According to a mean-field microkinetic model on rev-vdW-DF2 (worse than guessing on published processes), thermal ALD of TiAl on Al-terminated γ-TiAl(110) from TiF4, then AlH3(N(CH3)3) (doses: 10 Pa for 2 s then 100 Pa for 10 s, with 5 s purges) (remark: this model missed its lab check; some by-products' volatility is assumed; no growth of TiAl, with solid TiH2 favoured; that may be false, as this functional puts deposition too far uphill; not yet steady) has a net Al loading per cycle at T = 100 °C of 0.011 atoms/nm² and a net Ti loading per cycle at T = 100 °C of 0.0051 atoms/nm².